DFT results

* CrRe₂Se₄ (P1): r2SCAN meta-GGA dNN(Cr–Se) 2.44 angstrom, dNN(Re–Se) 2.46 angstrom
* Zr₂ON₂ (P1): r2SCAN meta-GGA dNN(Zr–N) 2.08 angstrom, dNN(Zr–O) 2.13 angstrom
* ordered NaBa₀.₅Ca₀.₅Br₃ (R3): r2SCAN+rVV10 dNN(Na–Br) 2.86 angstrom, dNN(Ca–Br) 2.90 angstrom, dNN(Ba–Br) 3.16 angstrom
* MnFeAlSi (I4̄m2): r2SCAN meta-GGA dNN(Fe–Al) 2.59 angstrom, dNN(Mn–Al) 2.59 angstrom, dNN(Mn–Si) 2.59 angstrom
* TiMn12 (P-4m2): r2SCAN meta-GGA first-neighbor distance r(Mn–Mn) 2.47 angstrom, dNN(Ti–Mn) 2.91 angstrom
* Rb₂CdP₂S₆ (P2₁/c): r2SCAN+rVV10 dNN(P–S) 2.02 angstrom, dNN(Cd–S) 2.70 angstrom, dNN(Rb–S) 3.35 angstrom
* CaLaMnFeO₆ (Pc): r2SCAN+U dNN(Mn–O) 1.91 angstrom, dNN(Fe–O) 1.99 angstrom, dNN(Ca–O) 2.38 angstrom, dNN(La–O) 2.41 angstrom
* C₅H₁₃NO (P2₁/c): r2SCAN+rVV10 dNN(H–O) 0.99 angstrom, dNN(H–N) 1.02 angstrom, dNN(C–H) 1.09 angstrom
* cubic K₂ReCl₆: r2SCAN+rVV10 dNN(Re–Cl) 2.36 angstrom, dNN(K–Cl) 3.44 angstrom
* Sr2Pd3AlSi4 (P-4m2): r2SCAN meta-GGA dNN(Pd–Si) 2.46 angstrom, dNN(Al–Si) 2.56 angstrom, dNN(Sr–Si) 3.22 angstrom
* ScRhAl₂ (Cmcm): r2SCAN meta-GGA dNN(Rh–Al) 2.51 angstrom, dNN(Sc–Rh) 2.64 angstrom
* CaFeRuP₂ (I4̄m2): r2SCAN meta-GGA dNN(Fe–P) 2.26 angstrom, dNN(Ru–P) 2.26 angstrom, dNN(Ca–P) 3.10 angstrom
* KNaOsF₆ (P312): r2SCAN meta-GGA dNN(Os–F) 1.95 angstrom, dNN(Na–F) 2.29 angstrom, dNN(K–F) 2.66 angstrom
* Mn₆O₅F₇ (P1): r2SCAN+U dNN(Mn–O) 1.84 angstrom, dNN(Mn–F) 1.96 angstrom
* Zr₄Ti₂Ga₃C₃ (C2/c): r2SCAN meta-GGA dNN(Ti–C) 2.14 angstrom, dNN(Zr–C) 2.28 angstrom, first-neighbor distance r(Ga–Ga) 2.74 angstrom
* NdYCu₂O₄ (P3̄m1): r2SCAN meta-GGA dNN(Cu–O) 1.80 angstrom, dNN(Y–O) 2.32 angstrom, dNN(Nd–O) 2.37 angstrom
* TlAg₂CuF₆ (P1̄): r2SCAN+U dNN(Cu–F) 1.86 angstrom, dNN(Tl–F) 2.15 angstrom, dNN(Ag–F) 2.28 angstrom
* SrAu9Zn2 (I41/amd): r2SCAN meta-GGA first-neighbor distance r(Au–Au) 2.71 angstrom, dNN(Au–Zn) 2.72 angstrom, dNN(Sr–Au) 3.44 angstrom
* SrMgSn₂Cl₈ (P2/m): r2SCAN+rVV10 dNN(Mg–Cl) 2.52 angstrom, dNN(Sn–Cl) 2.82 angstrom, dNN(Sr–Cl) 2.86 angstrom
* Ba₃PtSn₃ (C2/m): r2SCAN meta-GGA dNN(Pt–Sn) 2.71 angstrom, first-neighbor distance r(Sn–Sn) 2.99 angstrom, dNN(Ba–Sn) 3.51 angstrom
* Rb₄NiAs₂ (R3̄m): r2SCAN+rVV10 dNN(Ni–As) 2.21 angstrom, dNN(Rb–Ni) 3.51 angstrom, dNN(Rb–As) 3.52 angstrom
* Ir2PdZn4 (I4/mmm): r2SCAN meta-GGA dNN(Ir–Zn) 2.57 angstrom, dNN(Pd–Zn) 2.57 angstrom
* RhIr4 (I4/m): r2SCAN meta-GGA first-neighbor distance r(Ir–Ir) 2.70 angstrom, dNN(Rh–Ir) 2.71 angstrom
* LaIn₂Al (P4/mmm): r2SCAN meta-GGA first-neighbor distance r(In–In) 3.28 angstrom, dNN(La–Al) 3.28 angstrom
* Ba₂NiNpS₅ (Cmc2₁): r2SCAN+rVV10 dNN(Ni–S) 2.24 angstrom, dNN(Np–S) 2.61 angstrom, dNN(Ba–S) 3.07 angstrom
* Ag₂Zn₃ (I4/mmm): r2SCAN meta-GGA first-neighbor distance r(Zn–Zn) 2.63 angstrom, dNN(Ag–Zn) 2.74 angstrom
* NaTlCeCl₆ (P3̄1c): r2SCAN+rVV10 dNN(Ce–Cl) 2.63 angstrom, dNN(Na–Cl) 2.77 angstrom, dNN(Tl–Cl) 3.13 angstrom
* Sc5InGe2 (I4/mcm): r2SCAN meta-GGA dNN(Sc–Ge) 2.73 angstrom, dNN(Sc–In) 3.10 angstrom
* TmCuB₅O₁₀ (Ibam): r2SCAN+U dNN(B–O) 1.34 angstrom, dNN(Cu–O) 1.97 angstrom, dNN(Tm–O) 2.22 angstrom
* Y2Cu2Ge3 (Cmcm): r2SCAN meta-GGA dNN(Cu–Ge) 2.44 angstrom, dNN(Y–Ge) 2.97 angstrom
* FePd₂Pt₅ (I4/mmm): r2SCAN meta-GGA dNN(Fe–Pt) 2.71 angstrom, first-neighbor distance r(Pt–Pt) 2.71 angstrom, first-neighbor distance r(Pd–Pd) 2.76 angstrom
* MgRhF₆ (P312): r2SCAN meta-GGA dNN(Rh–F) 1.92 angstrom, dNN(Mg–F) 2.00 angstrom